With r2SCAN+U, we obtain for Sr2FeAlO5 (space group Ima2) a largest atomic moment of 3.92 μB, a magnetisation of 0.00 T and a lead of parallel spins over the best other order of -197 meV per magnetic atom.

Calculations on Li2MnSn (space group No. 216) with r2SCAN yield a net magnetic moment of 0.00 μB/atom.

With r2SCAN with spin-orbit coupling in second variation, we obtain for HfMn5Ni (space group No. 107) an orbital moment of the most magnetic atom in r2SCAN of 0.006 μB.

Calculations on ordered NiGa0.5Al0.5 (space group No. 225) (compare: mixture) with PBEsol against the same mixture yield an energy in PBEsol above the mixture of its competing phases of 4 meV per atom.

With r2SCAN+D4, we obtain for Zn2Sc2(CN2)5 (space group No. 2) a formation energy of -0.55 eV/atom.

Calculations on Co3Al3Cr2O12 (space group No. 146) with r2SCAN+U yield a density of 5.22 g/cm³ and an energy above competing phases of 47 meV/atom.

Calculations on Li4Ni3MnO8 (space group No. 166) with r2SCAN yield a calculated band gap of 0.00 eV.

With r2SCAN, we obtain for IrBS3 (space group No. 162) a formation energy of -0.45 eV/atom.

Calculations on (C4H4N2)(C2I2) (space group No. 2) with r2SCAN+D4 yield a density of 2.73 g/cm³ and an energy above competing phases of 527 meV/atom.

Calculations on Co(OH)Cl (space group No. 186) with r2SCAN+rVV10 yield a density of 3.80 g/cm³, an energy above competing phases of 23 meV/atom and a cohesive energy of 3.97 eV/atom.

With r2SCAN, we obtain for Ca2CdP2 (space group No. 36) a mean electron effective mass of 0.46 m_e.

Calculations on YCr4Ti3O12 (space group R-3) with r2SCAN+U yield a formation energy of -2.85 eV/atom.

Calculations on Li2CaAmH6 (space group Fm-3m) with HSE06 yield a volume of 9.8 Å³/atom.

Calculations on KCu4Ge2 (space group R-3m) with r2SCAN+rVV10 yield a density of 5.87 g/cm³, an energy above competing phases of 71 meV/atom, a cohesive energy of 3.67 eV/atom and a states at Fermi level of 0.42 per eV per atom.

With r2SCAN+rVV10, we obtain for ordered ZrI0.5Br1.5 (space group No. 6) a density of 5.51 g/cm³, an energy above competing phases of 26 meV/atom and a cohesive energy of 4.35 eV/atom.

Calculations on NaLaMg2Pb2 (space group No. 129) with r2SCAN yield a formation energy of -0.46 eV/atom.

Calculations on Lu2Zr3O9 (space group No. 1) with r2SCAN yield a static dielectric constant of 20.2.

Calculations on Li2Sr2O3 (space group No. 199) with HSE06 yield a calculated band gap of 3.74 eV.

With r2SCAN, we obtain for LuSc3S6 (space group No. 12) a volume of 21.9 Å³/atom.

With r2SCAN, we obtain for MgBe2H6 (space group No. 15) a calculated band gap of 5.28 eV.

Calculations on Mg2Pd4HgBi (space group No. 123) with r2SCAN yield a mismatch between the filled Pd d states and copper's of 0.13 eV.

With r2SCAN, we obtain for half-Heusler MnNiAs a largest atomic moment of 3.74 μB, a magnetisation of 1.06 T, a size of the spin polarisation at Fermi level of 81 % and a lead of parallel spins over the best other order of 189 meV per magnetic atom.

With r2SCAN, we obtain for Ca2FeTiO6 (space group No. 2) a calculated least direct gap of 0.46 eV.

Experimentally, MoN (phase not stated) has a density of 9180 kg/m³. Calculations on delta-molybdenum mononitride (space group No. 186) with r2SCAN yield a density of 9.09 g/cm³, a cohesive energy of 5.72 eV/atom and a states at Fermi level of 0.34 per eV per atom.

Calculations on ordered Hf0.5Zr0.5Br2 (space group No. 187) with r2SCAN+rVV10 yield a net magnetic moment of 0.00 μB/atom.

With r2SCAN, we obtain for Ba2MgMoO6 (space group No. 225) (species: CO2 H2O) an energy given off on taking up CO2 of 1.96 eV per molecule, a mass that the first step takes up as CO2 of 9.0 %, an energy given off on taking up H2O of 0.85 eV per molecule and a mass that the first step takes up as H2O of 7.3 %.

Calculations on ZnGaSbTe (space group R3m) with HSE06 yield a calculated band gap of 1.31 eV.

Calculations on RbBe3H7 (space group No. 1) with r2SCAN+rVV10 yield a volume of 10.5 Å³/atom.

Calculations on CoVSe2 (space group P-4m2) with r2SCAN yield a net magnetic moment of 0.00 μB/atom.

Calculations on Np2Ir3In (space group P63/mmc) with r2SCAN yield a largest atomic moment of 3.54 μB, a magnetisation of 0.00 T, a size of the spin polarisation at Fermi level of 0.0 % and a lead of parallel spins over the best other order of -10 meV per magnetic atom.

With HSEsol, we obtain for MgCd4S5 (space group I-4) a volume of 24.1 Å³/atom.

Experimentally, Gd2S3 (Pnma) has a density of 6.15 g/cm³ (orthorhombic). Calculations on α-gadolinium(III) sulfide with r2SCAN+rVV10 yield a density of 6.21 g/cm³, an energy above competing phases of -48 meV/atom and a cohesive energy of 5.95 eV/atom.